First-principles data

amorphous multicomponent oxide with In, Ga and Zn cations in a mole ratio of 3:1:2, O atom (bonded to 2 In, 1 Ga and 1 Zn at 2.05 to 2.17 Å), defect-free, melt-quenched sample 5 / r2SCAN (remark: such values missed their lab check; a learned potential made the glass) / ¹⁷O quadrupolar coupling constant C_Q: 2.64 MHz / asymmetry parameter η of the electric field gradient tensor: 0.25
gas-phase protolysis Ti(N(CH3)2)4 + N2H4 → Ti(N(CH3)2)3(NH2NH) + HN(CH3)2 / transition-state theory with Eckart tunneling on PBE0-D3(BJ)//ωB97X-D3(BJ) (remark: the same calculation in ωB97M-V missed its lab check on rates) / decadic logarithm of the reaction rate constant in cm³ per molecule per second at 100 °C in the high-pressure limit: -20.5 / decadic logarithm of the reaction rate constant in cm³ per molecule per second at 200 °C in the high-pressure limit: -19.5 / decadic logarithm of the reaction rate constant in cm³ per molecule per second at 300 °C in the high-pressure limit: -18.8 / decadic logarithm of the reaction rate constant in cm³ per molecule per second at 400 °C in the high-pressure limit: -18.2